Within r²SCAN+rVV10, TiO2-ended tetragonal SrTiO3(001) after HF adsorption at 7.4 per nm² on the bare surface (1.21 nm² surface cell) (remark: a rebuilt layer, which a real surface needn't reach; from a provisional projection) is found to have a mean fluorine–strontium ICOHP for newly added fluorine bonded to 2 strontium and 2 titanium of -0.58 eV, a mean F–Sr BO from ICOBI for added F bound to 2 Sr and 2 Ti of 0.05, a ⟨ICOHP⟩_F–Ti for added F bonded to 2 Sr and 2 Ti of -2.21 eV and a mean F–Ti ICOBI bond order of added F atoms bonded to 2 Sr and 2 Ti of 0.23.